Calculations on Ru(C₂H₄)Cl₃(ads) → RuCl₃(ads) + C₂H₄(ads) on RuAl(100) with Al termination with rev-vdW-DF2 yield a breaking Ru-C bond distance at the TS of 3.25 Å, a rigid-slab imaginary frequency at the first-order saddle point, given as a positive number of 100 1/cm, a net Bader charge of the adsorbate at the transition state of -3.09 e and a ΔZPE‡ (forward) of -0.08 eV.

With rev-vdW-DF2, we obtain for the reaction Ru(acac)2(CO)2* → Ru(acac)2(CO)* + CO* on Ru(0001) precovered with 12.6 Si per nm² (1.59 nm² cell, acac: acetylacetonate) (remark: the layer has a lower arrangement that the search missed; the search may have missed a lower arrangement of the layer; DFT didn't follow the whole path) a breaking Ru-C bond distance at the TS of 2.03 Å, a rigid-slab imaginary frequency at the first-order saddle point, given as a positive number of 111 1/cm and a net Bader charge of the adsorbate at the transition state of -1.73 e.

Calculations on scission of chemisorbed RuCl(CO) into adsorbed RuCl and adsorbed CO on CsCl-type RuSi(110) with Ru/Si termination with rev-vdW-DF2 yield a breaking Ru-C bond distance at the TS of 2.41 Å, a rigid-slab imaginary frequency at the first-order saddle point, given as a positive number of 107 1/cm, a net Bader charge of the adsorbate at the transition state of -1.15 e and a ΔZPE‡ (forward) of -0.03 eV.